Simulation summary

With r²SCAN, we obtain for Ag7Au3Sn (P3m1) a volume per atom of 19 Å3/atom. Calculations on Ag1 K1 Lu1 Te3 (P21/m) with r2SCAN+rVV10 yield a 3p-projected electron count per K site in the occupied bands of 6.0, a centre of gravity of the occupied K 3p states with respect to the Fermi energy of -13.70 eV, a 4d-projected electron count per Ag site in the occupied bands of 9.8, a centre of gravity of the occupied Ag 4d states with respect to the Fermi energy of -4.08 eV, a 5d-projected electron count per Lu site in the occupied bands of 2.0 and a 4f-projected electron count per Lu site in the occupied bands of 14. With r2SCAN shifted to the HSE06 gap, we obtain for Ag1 F6 Fr2 Rb1 (Fm-3m) a n∞ of 1.65, an optical dielectric constant of 2.73, a RI at 589 nm of 1.70, a V-number of 13, a photon energy hν at the 1 per micron onset of direct absorption of 3.10 eV and a calculated blueshift of the absorption onset from the bandgap of 0.00 eV. With r²SCAN, we obtain for N4 Y3 Zr1 (Cmmm) a B0 of 193 GPa. With r2SCAN shifted to the HSE06 gap, we obtain for Ca3 F2 Nb4 O12 (R-3m) a n∞ of 2.08, an optical dielectric constant of 4.32, a RI at 589 nm of 2.15, a double refraction at long wavelengths of 0.071, a birefringence (λ = 589 nm) of 0.084 and a V-number of 22. With r2SCAN+rVV10, we obtain for C4H4BrN2NaO3 (C2/c) a mean atoms-in-molecules (AIM) basin volume for Na of 8.6 Å³, a mean atoms-in-molecules (AIM) basin volume for C of 5.7 Å³, a mean atoms-in-molecules (AIM) basin volume for O of 17.7 Å³, a mean atoms-in-molecules (AIM) basin volume for N of 13.5 Å³, a mean atoms-in-molecules (AIM) basin volume for H of 4.0 Å³ and a mean atoms-in-molecules (AIM) basin volume for Br of 41.3 Å³. Calculations on CaMg3Cu (Cmmm) with r²SCAN yield a B0 of 40 GPa. Calculations on Al1 O6 Sc1 Te1 (P-31c) with r²SCAN yield an Al quadrupolar coupling constant CQ (absolute value) of 1.89 MHz, an Al NQR frequency ν_NQR (highest line) of 0.566 MHz, an electric field gradient (EFG) Vzz at tellurium nuclei of 2.84 ×10²¹ V/m², a Te quadrupolar asymmetry parameter ηQ of 0.00, an electric field gradient (EFG) Vzz at oxygen nuclei of 10.3 ×10²¹ V/m² and an O quadrupolar asymmetry parameter ηQ of 0.70. Calculations on Ca2BN2Cl (Pnma) with r2SCAN + SOC yield a valence-band spin splitting Δv of 0.00 meV, a valence-band spin-splitting constant of 0.00 eV Å, a spin splitting of the conduction band of 0.00 meV and a spin-splitting coefficient αCB of 0.00 eV Å. Calculations on Ag1 Lu1 Sn1 (P63mc) with r²SCAN yield a Lu 5d PDOS at EF (states/eV/Lu atom) of 0.23, a Lu 4f PDOS at EF (states/eV/Lu atom) of 0.00, an Ag 4d PDOS at EF (states/eV/Ag atom) of 0.027, a Sn 5s PDOS at EF (states/eV/Sn atom) of 0.004 and a Sn 5p PDOS at EF (states/eV/Sn atom) of 0.083. With r²SCAN, we obtain for Ta2Ni3Ru3 (Pmmm) (remark: metallic, and in good metals electrons carry most of the heat) a ratio of bulk to shear moduli (K/G) of 2.08, a vl of 5.78 km s⁻¹, a vt of 3.13 km s⁻¹, a Debye sound velocity vD of 3.49 km s⁻¹, a T_Debye of 439 K and a κph,min of 1.2 W/mK. Calculations on Ni1 Pd2 Se6 (C2/m) with r2SCAN+rVV10 yield an interband imaginary permittivity ε″ at 0.5 eV of 14, an interband imaginary permittivity ε″ at 0.75 eV of 12, an interband imaginary permittivity ε″ at 1 eV of 22, an interband imaginary permittivity ε″ at 1.25 eV of 29, an interband imaginary permittivity ε″ at 1.5 eV of 28 and an interband imaginary permittivity ε″ at 2 eV of 24. With r²SCAN, we obtain for Ag2 Zn3 (C2/m) a width of the hyperbolic frequency range of 0.00 eV and a mean interband ε″ (800–2500 nm) of 26. Calculations on C11H12N2O2 (P-1) with r2SCAN+rVV10 yield an energy separation between the two highest valence bands of 0.06 eV. With r2SCAN+U, we obtain for Cr3 O14 P4 Sr1 (P21/c) a volume per atom of 12 Å3/atom. With r²SCAN, we obtain for Hf3Co2Ir (Cmmm) a density of states at the Fermi level of 0.47 per eV per atom. Calculations on In3Te4 (R-3m) with r2SCAN+rVV10 yield a ρλ along the worst axis of 130 ×10⁻¹⁶ Ω m². With r2SCAN+rVV10, we obtain for Sb4 Te7 Y1 (P-3m1) a perceptual lightness L* of 82, a redness (a*) of -1, a b* of 0.00 and a CIELAB chroma of 1. With r²SCAN, we obtain for Cu2 P1 Pd2 (Ccc2) an intraband plasma frequency of 3.28 eV, a vF,rms of 3.93 ×10⁵ m/s, a product of resistivity and mean free path of 19.2 ×10⁻¹⁶ Ω m², a ħω_p,min of 2.25 eV, a maximum plasma frequency of 3.72 eV and a ρ0λ along the best axis of 14.9 ×10⁻¹⁶ Ω m². With r2SCAN+rVV10, we obtain for C8H17NO8 (P-1) a mean atoms-in-molecules (AIM) basin volume for C of 6.5 Å³, a mean atoms-in-molecules (AIM) basin volume for H of 4.3 Å³, a mean atoms-in-molecules (AIM) basin volume for O of 16.4 Å³ and a mean atoms-in-molecules (AIM) basin volume for N of 10.4 Å³. Calculations on Fe1 Sn2 Y2 (C2/m) with r²SCAN yield an elastic tensor component C11 of 126 GPa, an elastic tensor component C12 of 50.6 GPa, an elastic tensor component C13 of 33.5 GPa, an elastic tensor component C22 of 132 GPa, an elastic tensor component C23 of 56.8 GPa and an elastic tensor component C33 of 138 GPa. With r²SCAN, we obtain for Ga4 Pd1 Y2 Zn3 (P-4m2) (remark: metallic, and in good metals electrons carry most of the heat) a ratio of bulk to shear moduli (K/G) of 2.39, a vl of 4.55 km s⁻¹, a vt of 2.36 km s⁻¹, a Debye sound velocity vD of 2.64 km s⁻¹, a T_Debye of 300 K and a κph,min of 0.75 W/mK. Calculations on Au1 Hf1 N1 Ti2 (P4/mmm) with r²SCAN yield a reflectance dip wavelength of 550 nm and a R_min at the reflectivity dip of 48 %. Calculations on Ca1 Ge2 Mg1 Ni1 (I-4m2) with r²SCAN yield a reflectance at 450 nm of 51 %, a reflectance at 550 nm of 47 %, a reflectance at 633 nm of 42 % and a reflectance at 650 nm of 42 %. With r²SCAN, we obtain for Mg1 Nb3 Ru4 (I4/mmm) a mean atoms-in-molecules (AIM) basin volume for Mg of 4.9 Å³, a mean atoms-in-molecules (AIM) basin volume for Nb of 13.2 Å³ and a mean atoms-in-molecules (AIM) basin volume for Ru of 19.7 Å³. With r²SCAN, we obtain for Ag1 In4 Pd2 Rh1 (R-3m) (remark: metallic, and in good metals electrons carry most of the heat) a ratio of bulk to shear moduli (K/G) of 4.79, a vl of 3.89 km s⁻¹, a vt of 1.57 km s⁻¹, a Debye sound velocity vD of 1.78 km s⁻¹, a T_Debye of 204 K and a κph,min of 0.58 W/mK. With r²SCAN, we obtain for MgIn8 (I4/mmm) an intraband plasma frequency of 7.79 eV, a vF,rms of 12.2 ×10⁵ m/s, a product of resistivity and mean free path of 10.5 ×10⁻¹⁶ Ω m², a ħω_p,min of 7.74 eV, a maximum plasma frequency of 7.89 eV and a ρ0λ along the best axis of 10.2 ×10⁻¹⁶ Ω m². With r²SCAN, we obtain for Ca2 Cu3 Ge5 (Ibam) an unscreened Drude plasma energy of 4.13 eV, a minimum unscreened plasma energy over polarizations of 2.64 eV, a lowest plasmon frequency of 14.76 eV, a solar absorptance αs (opaque) of 41 %, a fraction of daylight transmitted by a 10-nm-thick film of 23 % and a width of the hyperbolic frequency range of 0.02 eV. With r2SCAN+rVV10 shifted to the HSE06 gap, we obtain for As1 P1 S3 (Ima2) a n∞ of 2.37, an optical dielectric constant of 5.64, a RI at 589 nm of 2.55, a double refraction at long wavelengths of 0.255, a birefringence (λ = 589 nm) of 0.260 and a photon energy hν at the 1 per micron onset of direct absorption of 2.78 eV. Calculations on C30H30Er2N2O16 (P-1) with r2SCAN+rVV10 yield a 2p-projected electron count per N site in the occupied bands of 2.9, a band center ε_2p − E_VBM of occupied N states of -3.89 eV, a 1s-projected electron count per H site in the occupied bands of 0.6, a band center ε_1s − E_VBM of occupied H states of -5.07 eV, a 5d-projected electron count per Er site in the occupied bands of 1.1 and a band center ε_5d − E_VBM of occupied Er states of -3.58 eV. Calculations on Ge1 S1 Se3 Zr1 (Cmc21) with r2SCAN+rVV10 yield a 4d-projected electron count per Zr site in the occupied bands of 2.8, a 4s-projected electron count per Ge site in the occupied bands of 1.6, a band center ε_4s − E_VBM of occupied Ge states of -8.09 eV, a 4p-projected electron count per Ge site in the occupied bands of 2.2, a 4p-projected electron count per Se site in the occupied bands of 4.3 and a band center ε_4p − E_VBM of occupied Se states of -3.01 eV. Calculations on Cu3 Mg2 Pt4 (C2/m) with r²SCAN yield a mean atoms-in-molecules (AIM) basin volume for Mg of 5.0 Å³, a mean atoms-in-molecules (AIM) basin volume for Pt of 20.3 Å³ and a mean atoms-in-molecules (AIM) basin volume for Cu of 12.2 Å³.